Computed values

We ran r²SCAN on B on Si's site next to Ge on Si's site in diamond cubic Si [Fd-3m] (charge -1) (remark: such values missed their lab check; one k-point can split like atoms by about 0.3 eV; the frozen core may make Si's shifts 10 to 20% too large) and found that its initial-state chemical shift of the Si 2p binding energy with respect to the defect-free host, averaged over 3 atoms located 2.6 Å from the center of the defect is -0.35 eV, its initial-state chemical shift of the Si 2p binding energy with respect to the defect-free host, averaged over 3 atoms located 3.0 Å from the center of the defect is -0.29 eV, its initial-state chemical shift of the Si 2p binding energy with respect to the defect-free host, averaged over 5 atoms located 3.9 Å from the center of the defect is -0.31 eV and its initial-state chemical shift of the Si 2p binding energy with respect to the defect-free host, averaged over 3 atoms located 4.6 Å from the center of the defect is -0.32 eV.